DFT results

The (110) surface of SiN2 (Pa-3) (6.3 Å film) was studied in HSE, where its mean nearest-neighbour (NN) spacing equals 1.579 angstrom, its vertical distance between the film's topmost and bottommost nuclei equals 6.215 angstrom and its shortest interatomic distance equals 1.438 angstrom.
Within r²SCAN, a (100)-oriented V3Si2 surface (P4/mbm, No. 127) (12.6 Å thin film) is found to have a mean nearest-neighbour (NN) spacing of 2.407 angstrom, a vertical distance between the film's topmost and bottommost nuclei of 11.39 angstrom and a shortest interatomic distance of 2.344 angstrom.
Within r²SCAN, the (100) surface of HfWO4 (Cmmm) (13.5 Å film) is found to have a mean nearest-neighbour (NN) spacing of 1.970 angstrom, a vertical distance between the film's topmost and bottommost nuclei of 13.23 angstrom and a shortest interatomic distance of 1.884 angstrom.
A (100) film of BaAg2GaGe (about 9 Å thick (on the ordered crystal's own axes), with Au for the outermost Ag) was studied in GGA-PBEsol, where its mean nearest-neighbour (NN) spacing equals 2.754 angstrom, its out-of-plane distance between the outermost atoms equals 6.958 angstrom and its nearest-neighbour distance from a substitution site to the rest of the slab equals 2.553 angstrom.
Within r²SCAN+D3(BJ), CuAgBrCl3 (P1) (remark: doubtful: the cells may be in different spin or electronic states, so their differences needn't come from the stated change) is found to have a mean nearest-neighbour (NN) spacing of 2.311 angstrom, a mean nearest-neighbour (NN) distance of silver for a coordination number of 4 of 2.529 angstrom and a mean nearest-neighbour (NN) distance of copper for a coordination number of 4 of 2.281 angstrom.
The (100) surface of Cd2Zn3S3Se2 (Imm2) (7.9 Å film) was studied in HSE, where its mean nearest-neighbour (NN) spacing equals 2.382 angstrom, its vertical distance between the film's topmost and bottommost nuclei equals 6.493 angstrom and its shortest interatomic distance equals 2.292 angstrom.
Within r²SCAN+D3(BJ), a sheet of Sn2TaZrSe8 (P2/m, No. 10) (2-layer) is found to have a mean nearest-neighbour (NN) spacing of 2.638 angstrom, an out-of-plane distance between the outermost atoms of 9.658 angstrom and an average spacing between adjacent layers of 6.200 angstrom.
Within r²SCAN, a (110)-oriented Ni5Ge surface (Cmme, No. 67) (8.1 Å thin film) is found to have a mean nearest-neighbour (NN) spacing of 2.445 angstrom, a vertical distance between the film's topmost and bottommost nuclei of 6.204 angstrom and a shortest interatomic distance of 2.422 angstrom.